Q: What does DFT (PBEsol) give for hexagonal ZrPtIn (P6_3/mmc, hexagonal)?
A: The compression modulus is 149 GPa.

Q: What does HSEsol give for Cd2GeTe4 (I-4)?
A: The compression modulus is 31 GPa.

Task: estimate the PET-MAD-S 1.6 (machine-learned potential) result for orthorhombic LaYCuGe (Amm2, orthorhombic).
Answer: compression modulus 60 GPa

Task: estimate the MACE-MPA-0 (machine-learned potential) result for Sc2Ga (I4/mmm).
Answer: compression modulus 66 GPa

Task: estimate the PET-OMat-S (machine-learned potential) result for orthorhombic Mg2GeO4 (Imma, orthorhombic).
Answer: compression modulus 143 GPa
As measured, Mg2GeO4 (olivine, Pnma) has a bulk modulus of 120 GPa (single crystal, 298 K, adiabatic).

Task: estimate the PET-OMat-S+D3(BJ) (machine-learned potential) result for trigonal Mg3Cd2ZnSe6 (P3m1, trigonal).
Answer: compression modulus 50 GPa

Q: What does PET-OMat-S (machine-learned potential) give for trigonal RuAl5 (P-3m1, trigonal)?
A: The compression modulus is 98 GPa.

Q: What does DFT (PBEsol) give for tetragonal V3Mo2Rh (P4/mmm, tetragonal)?
A: The compression modulus is 243 GPa.